Calculated properties

Calculations on Ti3Te in Pm-3m with r²SCAN yield an E_form of -0.33 eV atom⁻¹. With r2SCAN+rVV10 shifted to the HSE06 gap, we obtain for KYSiSe4 in P21 an E_onset (direct absorption, α = 1/μm) of 3.36 eV, a computed absorption threshold measured from the band-gap energy of 0.25 eV, an E_onset (direct absorption, α = 10/μm) of 3.85 eV, a direct absorption coefficient at 589 nm of 0.00 per μm and a theoretical maximum power conversion efficiency of a 0.5 μm thick solar cell from direct absorption of 1.8 %. Calculations on PdTa4S8 in P63/mmc with HSE yield a maximum magnitude of the atomic-sphere moment μ(Pd) of 0.73 μB and a maximum magnitude of the atomic-sphere moment μ(Ta) of 0.15 μB. With r2SCAN+rVV10, we obtain for C14H14MnN10 in P-1 a bulk modulus divided by modulus of rigidity of 3.42, a speed of longitudinal sound waves of 3.78 km/s, a speed of sound (transverse waves) of 1.73 km/s, an average sound speed v_avg of 1.95 km/s, a Θ_D of 272 K and a κ_L,min of 0.88 W/(m K). Calculations on yttrium ruthenium bromide (Y7RuBr12) in R-3 with r2SCAN+rVV10 yield a mean Y Bader volume of 16.3 Å^3, a mean Ru Bader volume of 37.1 Å^3 and a mean Br Bader volume of 37.8 Å^3. Calculations on Y3NiPd2 in P4/mmm with r²SCAN yield an imaginary part of the interband dielectric function at 0.5 eV of 11, an imaginary part of the interband dielectric function at 0.75 eV of 4.9, an imaginary part of the interband dielectric function at 1 eV of 7.9, an imaginary part of the interband dielectric function at 1.25 eV of 14, an imaginary part of the interband dielectric function at 1.5 eV of 14 and an imaginary part of the interband dielectric function at 2 eV of 8.9. Calculations on Pu7SeBr12 in R-3 with r2SCAN+U yield an average QTAIM charge of Pu of 1.49 e, an average QTAIM charge of Se of -1.52 e and an average QTAIM charge of Br of -0.75 e. Calculations on Zn2Mn3O8 in Pmn21 with r2SCAN+U yield an n-type DOS effective mass of 2.9 m_0, a conduction-band effective DOS at room temperature of 1.3e+20 per cm³, a spacing of the two lowest conduction bands in the spin channel of the CBM of 0.00 eV, an energy of the opposite-spin conduction band minimum above the CBM of 0.59 eV, a hole effective mass of 5.4 m_0 and a hole DOS effective mass of 4.6 m_0. Calculations on neodymium nickel arsenide (NdNi2As2) in I4/mmm with r²SCAN yield a Fermi-level density of states of 0.37 per eV per atom. Calculations on magnesium zinc antimonide (MgZn3Sb3) in R-3 with r²SCAN yield an elastic constant C15 of -4.4 GPa. Calculations on CuMn2Ti3(PO4)6 in P1 with HSE yield a computed band-gap energy of 3.39 eV. Calculations on strontium cadmium bismuth fluoride (SrCdBiF) in P4/nmm with r2SCAN+rVV10 yield an E_form of -1.90 eV atom⁻¹. Calculations on AgTaP2O6(P2O7) in P212121 with r²SCAN yield a rigidity modulus of 28.1 GPa, an E of 67.1 GPa, a transverse contraction ratio of 0.19, a ρ of 4.01 g/cm³, a bulk modulus of elasticity of 32.9 GPa and a universal elastic anisotropy index of 1.8. Calculations on Pd12Ga3Sn in P4/mmm with r²SCAN yield an unscreened plasma frequency of 3.93 eV, a square root of the mean-square Fermi velocity of 3.55 ×10⁵ m/s, a resistivity–mean free path product (ρλ) of 13.2 ×10⁻¹⁶ Ω m², a minimum unscreened plasma frequency of 3.52 eV, a maximum plasma energy ħω_p of 4.12 eV and a product of bulk resistivity and mean free path (ρ_0λ) along the optimal axis of 11.9 ×10⁻¹⁶ Ω m². Calculations on manganese nickel telluride (MnNi5Te) in P4/mmm with r²SCAN yield a saturation magnetic polarisation J_s of 0.77 T and a spin polarisation P(E_F) of -21 %. Calculations on cesium actinium plutonium oxide (Cs2AcPuO6) in Fm-3m with r2SCAN+U yield a Pu-site μ_spin magnitude (incl. SOC) of 1.19 μB. With r2SCAN+rVV10 shifted to the HSE06 gap, we obtain for Bi3AsTe6 in R3m a n_∞ of 5.46, an ion-clamped dielectric constant of 29.9, a real refractive index (589 nm) of 6.85, a birefringence in the long-wavelength limit of 0.304, a Δn at 589 nm of 1.398 and an E_onset (direct absorption, α = 1/μm) of 0.81 eV. Calculations on AgRh(PO4)2 in P-1 with r²SCAN yield a first-neighbor distance r(P–O) of 1.50 Å, a first-neighbor distance r(Rh–O) of 1.95 Å and a first-neighbor distance r(Ag–O) of 2.10 Å. With r²SCAN, we obtain for sodium lithium cerium selenide (NaLi3Ce2Se6) in C2/m an E above hull of 60 meV per atom, an E_coh of 4.03 eV atom⁻¹ and a ρ of 4.63 g/cm³. Calculations on C3H4KN9O3 in P-1 with HSE yield a computed band-gap energy of 3.64 eV. Calculations on calcium ruthenium gallium phosphide (CaRu2GaP) in I4mm with r²SCAN yield an imaginary part of the interband dielectric function at 0.5 eV of 26, an imaginary part of the interband dielectric function at 0.75 eV of 32, an imaginary part of the interband dielectric function at 1 eV of 31, an imaginary part of the interband dielectric function at 1.25 eV of 28, an imaginary part of the interband dielectric function at 1.5 eV of 20 and an imaginary part of the interband dielectric function at 2 eV of 15. With r2SCAN+U, we obtain for cadmium nickel fluoride (CdNiF6) in R-3 an E(VB) − E(VB−1) of 0.00 eV. With r²SCAN, we obtain for yttrium copper tin selenide (YCuSnSe3) in P21/m an average QTAIM charge of Y of 1.94 e, an average QTAIM charge of Cu of 0.30 e, an average QTAIM charge of Sn of 0.99 e and an average QTAIM charge of Se of -1.08 e. With r²SCAN, we obtain for magnesium titanium nitride (MgTi5N6) in C2/m a magnesium electric field gradient (V_zz) of -0.09 ×10²¹ V/m², a η_Q(Mg) of 0.36, a Mg quadrupolar coupling magnitude of 0.448 MHz and a position of the highest-frequency peak in the magnesium NQR spectrum of 0.131 MHz. Calculations on europium dysprosium silver sulfide (EuDyAgS3) in C2/m with r²SCAN yield a first-neighbor distance r(Ag–S) of 2.50 Å, a first-neighbor distance r(Dy–S) of 2.74 Å and a first-neighbor distance r(Eu–S) of 2.97 Å. Calculations on BaSrCuZn intermetallic in R3m with r2SCAN+rVV10 yield a volume of 34.5 Å³/atom. Calculations on K8HBr3Cl4 in R-3m with r2SCAN+rVV10 yield a Br quadrupolar coupling magnitude of 9.28 MHz and a position of the highest-frequency peak in the bromine NQR spectrum of 4.65 MHz. With r²SCAN, we obtain for calcium gallium silicide (Ca4Ga2Si5) in P2/m an unscreened Drude plasma frequency ħω_p of 3.50 eV, a lowest principal unscreened plasma frequency of 3.26 eV, a lowest plasmon excitation energy of 13.44 eV, an opaque-surface solar absorptance α_sol of 49 %, a visible light transmittance of a 10 nm film of 26 % and a width of the hyperbolic region of 0.00 eV. Calculations on PdGeTe in Pca21 with r²SCAN yield a volume of 21.2 Å³/atom. With r²SCAN, we obtain for HfCoRhGa intermetallic in F-43m a bulk elastic modulus of 185 GPa. Calculations on potassium lead phosphide (KPbP) in P63mc with r2SCAN+rVV10 shifted to the HSE06 gap yield an ordinary index n_o at 589 nm (E ⊥ c) of 4.19 and a c-axis refractive index at 589 nm of 2.93. With r²SCAN, we obtain for iron nickel rhodium nitride (FeNi2RhN) in P4/mmm an E_form of -0.05 eV atom⁻¹.